First-principles data

DFT-r2SCAN gives CaAuSn (F-43m) a calculated band gap of 0.0 eV.
r2SCAN+rVV10 predicts that Lu3Al2 (P4/mbm) has a calculated band gap of 0.0 eV.
DFT-HSE06 predicts that PbSnCl2 (R-3m) has a calculated band gap of 0.0 eV.
DFT-HSE06 predicts that KAlMo2O8 (R-3) has a calculated band gap of 5.5 eV.
DFT-HSE06 predicts that ordered Mg0.5Hg0.5Se (I-42d) has a calculated band gap of 1.7 eV.
DD-r2SCANH with spin-orbit coupling predicts that NaIrSnH6 (F-43m) has a calculated band gap of 2.5 eV.
DFT-r2SCAN predicts that PdGa2Al3 (I4cm) has a calculated band gap of 0.0 eV.
DFT-r2SCAN gives NaSr4B3N6 (Im-3m) a calculated band gap of 2.5 eV.
DFT-PBEsol gives Cu3AlSn (P-6m2) a calculated band gap of 0.0 eV.
DFT-HSE06 predicts that TlLuSe2 (R-3m) has a calculated band gap of 1.5 eV.
DFT-HSE06 predicts that NaMgCd3P3 (Cm) has a calculated band gap of 1.0 eV.
DFT-HSE06 gives LiTbMo2O8 (C2) (remark: 4f levels left out) a calculated band gap of 4.6 eV.
DFT-r2SCAN gives Tl2YSbS4 (P2/c) a calculated band gap of 1.1 eV.
DFT-HSE06 predicts that LaRhSeO6 (P312) has a calculated band gap of 3.5 eV.
DFT-HSE06 gives In3Sn4P3S4 (R3m) a calculated band gap of 0.7 eV.
DFT-HSE06 gives K2Se3 (Cmc2_1) a calculated band gap of 1.5 eV.